Computed values

r2SCAN+rVV10 predicts that rhombohedral Al2RhSe5 (aluminum rhodium selenide) (R-3m) has a magnetic moment per atom of 0.00 μ_B/atom.
r2SCAN+rVV10 predicts that Hf2MoO7 (Cc) has a magnetic moment per atom of 0.00 μ_B/atom.
r2SCAN+rVV10 predicts that HgBe3O4 (I-42m) has a magnetic moment per atom of 0.00 μ_B/atom.
r2SCAN meta-GGA gives rhombohedral HgAuTe2 (mercury gold telluride) (R-3m) a magnetic moment per atom of 0.00 μ_B/atom.
r2SCAN meta-GGA predicts that rhombohedral Mg3RuO6 (magnesium ruthenium oxide) (R-3) has a magnetic moment per atom of 0.20 μ_B/atom.
r2SCAN+U predicts that Ti2AsF (R-3m) has a magnetic moment per atom of 0.00 μ_B/atom.
r2SCAN meta-GGA predicts that monoclinic TaNbSi2N6 (P21/c) has a magnetic moment per atom of 0.00 μ_B/atom.
r2SCAN meta-GGA predicts that orthorhombic LaRhB (lanthanum rhodium boride) (Cmmm) has a magnetic moment per atom of 0.00 μ_B/atom.
r2SCAN+rVV10 predicts that orthorhombic FeGeS2 (Pbcm) (remark: the magnetic order is undecided) has a magnetic moment per atom of 0.00 μ_B/atom.
r2SCAN meta-GGA predicts that orthorhombic SRO (SrRuO3) (Pnma) has a magnetic moment per atom of 0.40 μ_B/atom. In the lab, it shows a saturation moment per atom of 0.32 μB (GdFeO3-type orthorhombic perovskite, approximate).
r2SCAN meta-GGA gives orthorhombic BPN2 (Pmn21) a magnetic moment per atom of 0.00 μ_B/atom.
r2SCAN meta-GGA gives orthorhombic CsCuFe2Se4 (cesium copper iron selenide) (Pma2) a magnetic moment per atom of 0.00 μ_B/atom.
r2SCAN meta-GGA predicts that orthorhombic Na2CBr (Immm) has a magnetic moment per atom of 0.00 μ_B/atom.
r2SCAN meta-GGA gives hexagonal ZnMoN2 (zinc molybdenum nitride) (P63mc) a magnetic moment per atom of 0.00 μ_B/atom.
r2SCAN meta-GGA predicts that orthorhombic In4B (indium boride) (Cmmm) has a magnetic moment per atom of 0.00 μ_B/atom.
r2SCAN meta-GGA predicts that orthorhombic Hf2Nb2Fe4Ge3Si4 (Cmm2) has a magnetic moment per atom of 0.00 μ_B/atom.
r2SCAN+rVV10 gives tetragonal magnesium selenide (MgSe) (P4/nmm) a magnetic moment per atom of 0.00 μ_B/atom.
r2SCAN meta-GGA predicts that monoclinic SrSc3As3 (strontium scandium arsenide) (C2/m) has a magnetic moment per atom of 0.00 μ_B/atom.
DFT (PBEsol) predicts that tetragonal La3CoC3 (lanthanum cobalt carbide) (P4/mmm) has a magnetic moment per atom of 0.00 μ_B/atom.
r2SCAN+U+rVV10 predicts that orthorhombic MnFeO2(OH) (Pnma) has a magnetic moment per atom of 0.00 μ_B/atom.
r2SCAN meta-GGA predicts that cubic Fe2Pd6B (iron palladium boride) (Fm-3m) has a magnetic moment per atom of 0.00 μ_B/atom.
HSE06+D3 predicts that orthorhombic Cu3SF (Pbcm) has a magnetic moment per atom of 0.00 μ_B/atom.
r2SCAN meta-GGA gives Ba4SnC3 (P21/m) a magnetic moment per atom of 0.00 μ_B/atom.
r2SCAN+rVV10 predicts that GaHfF7 (Cmme) has a magnetic moment per atom of 0.00 μ_B/atom.
r2SCAN meta-GGA predicts that Sc2O3 (R-3c) has a magnetic moment per atom of 0.00 μ_B/atom.
r2SCAN meta-GGA gives tetragonal Co3Pd5 intermetallic (P4/nmm) a magnetic moment per atom of 0.96 μ_B/atom.
r2SCAN meta-GGA gives monoclinic Nd2MgSnO6 (neodymium magnesium tin oxide) (P21/c) (remark: 4f moments left out) a magnetic moment per atom of 0.00 μ_B/atom.
r2SCAN meta-GGA predicts that monoclinic Sr5GeAs2 (C2/c) has a magnetic moment per atom of 0.00 μ_B/atom.
r2SCAN meta-GGA gives orthorhombic VCo3Be2 intermetallic (Cmcm) a magnetic moment per atom of 0.01 μ_B/atom.
r2SCAN+U predicts that monoclinic Sr7Cu4Tc6O21 (strontium copper technetium oxide) (C2/m) has a magnetic moment per atom of 0.00 μ_B/atom.
r2SCAN+U gives Cu5O4 (P4/mbm) a magnetic moment per atom of 0.00 μ_B/atom.
r2SCAN+rVV10 gives rhombohedral PbZn(OH)6 (R-3) a magnetic moment per atom of 0.00 μ_B/atom.